Calculated properties

With r2SCAN+rVV10, we obtain for EuBi3O4Cl4 in Pmm2, No. 25 a magnetic moment per atom of 0.50 μB/atom. With r2SCAN+U, we obtain for MgCoMnO4 in P2/m, No. 10 a magnetic moment per atom of 0.00 μB/atom. With r²SCAN, we obtain for TiV2 in P6_3/mmc, No. 194 a magnetic moment per atom of 0.31 μB/atom. With r²SCAN, we obtain for Li3MnSc2S6 in C2/m, No. 12 a magnetic moment per atom of 0.33 μB/atom. Calculations on RbCdMnBr5 in C2/c, No. 15 with r2SCAN+U+rVV10 yield a magnetic moment per atom of 0.00 μB/atom. With r2SCAN+U, we obtain for BaEu2Mn2O7 in Cmcm, No. 63 a magnetic moment per atom of 1.67 μB/atom. Calculations on Y6CoSn2 in Imm2, No. 44 with r²SCAN yield a magnetic moment per atom of 0.24 μB/atom. Calculations on TiCo4Cu in F-43m, No. 216 with r²SCAN yield a magnetic moment per atom of 0.92 μB/atom. With r²SCAN, we obtain for Ti10Ge3Sb3 in P-62m, No. 189 a magnetic moment per atom of 0.11 μB/atom. With r2SCAN+rVV10, we obtain for La6IrSe5 in C2/m, No. 12 a magnetic moment per atom of 0.08 μB/atom. Calculations on NaTi2(P2O7)2 in P1, No. 1 with r2SCAN+U yield a magnetic moment per atom of 0.05 μB/atom. With r²SCAN, we obtain for pyrochlore Eu2Ti2O7 a magnetic moment per atom of 1.09 μB/atom.